## monoclinic hafnium dioxide, O vacancy next to W at the Hf position (V_O–W_Hf)
HSE06 results
remark: shallow levels aren't counted
q_max (most positive stable charge): 4 e